Calculated properties

## quartz (SiO2) in P3_221, Ag_i, charge 0, spin 1/2, about C2 symmetry, nucleus: O with 2 Si at 1.61 to 1.71 Å, 2.58 Å from the atom with the most spin, mean of 2 alike
HSE results
remark: this charge is never the stable one
integrated p spin density inside the atomic PAW sphere: 0.104 electrons